Simulation summary

Crystal  Case  Functional  Remark  E_ads of the molecule (negative = bound) [eV]
clean (110) surface of tungsten  (cyclopentadienyl)trimethoxohafnium adsorbed on a full inhibitor layer of aniline (bound by aniline → C6H6N* + ½ H2; 2.0 per nm²), less one molecule per cell,, A = 1.48 nm² per cell  r²SCAN+rVV10  not checked against measurements  -3.08
SiOCH, modeled as methylated amorphous SiO₂ with 2.8 Si-CH₃ and 1.4 OH per nm²  SiH3Cl adsorbed, A = 1.45 nm² per cell  ωB97M-V//r²SCAN+rVV10  not checked against measurements; one patch of a glass that a learned potential made; the slab may have a lower form  -0.47
clean (0001) surface of ruthenium  triisobutylaluminium adsorbed, A = 1.57 nm² per cell  rev-vdW-DF2//r²SCAN+rVV10  this method missed its lab check on desorption  -2.63
clean (110) surface of molybdenum  Mo(CO)6 adsorbed on a full inhibitor layer of 1,3-dimethylimidazol-2-ylidene (bound by IMe → C5H7N2* + ½ H2; 2.6 per nm²), less one molecule per cell,, A = 1.54 nm² per cell  rev-vdW-DF2//r²SCAN+rVV10  not checked against measurements  -0.51
a-Si₃N₄ slab terminated by NH₂ (4.3 nm⁻²) and NH (4.3 nm⁻²)  dicarbonyl(methylcyclopentadienyl)(nitrosyl)molybdenum adsorbed on a full inhibitor layer of acetic acid (bound by AcOH + NH2* → C2H3O2* + NH3; 4.3 per nm²), A = 1.16 nm² per cell  optB88-vdW//r²SCAN+rVV10  not checked against measurements; one patch of a glass that a learned potential made; the slab has a lower form  -1.07
a-Al₂O₃ with an OH site density of 7.2 sites/nm²  bis(tert-butylimido)bis(dimethylamido)molybdenum adsorbed on a full inhibitor layer of bis(dimethylamino)dimethylsilane (bound by SiMe2(NMe2)2 + H* → SiC4H12N* + C2H7N; 1.8 per nm²), less one molecule per cell,, A = 1.11 nm² per cell  r²SCAN+rVV10  not checked against measurements; crowded by its periodic images; it binds more strongly between the inhibitors; one patch of a glass that a learned potential made; the slab has a lower form  -1.25
clean (111) surface of copper  tetraisopropoxohafnium adsorbed on a full inhibitor layer of butanethiol (bound by BuSH → C4H9S* + ½ H2; 6.1 per nm²), A = 1.48 nm² per cell  rev-vdW-DF2//r²SCAN+rVV10  not checked against measurements  -0.64
a-HfO₂ with an OH site density of 6.7 sites/nm²  (cyclopentadienyl)tris(dimethylamido)hafnium adsorbed on a full inhibitor layer of ethanethiol (bound by EtSH + OH* → C2H5S* + H2O; 3.3 per nm²), A = 1.19 nm² per cell  rev-vdW-DF2//r²SCAN+rVV10  not checked against measurements; one patch of a glass that a learned potential made  -0.78